Simulation summary

Compound  Case  Method  Remark  Activation barrier (from the adsorbed state) [eV]  Transition-state energy (relative to the separated reactants) [eV]  Reaction energy (from the separated reactants to the adsorbed products, with the surface annealed) [eV]
amorphous SiO2 with 4.1 OH per nm², carrying the product of O-H* + Mo(NtBu)2(NMe2)2 → O-Mo(NtBu)2(NMe2)* + HNMe2  reaction Mo(NtBu)2(NMe2)* + H2 → MoH(NtBu)(NHtBu)(NMe2)*, 1.45 nm² cell  HSE06-D3(BJ)//r²SCAN+rVV10  not checked against measurements; one patch of a glass that a learned potential made; the slab has a lower form  1.47  1.38  0.23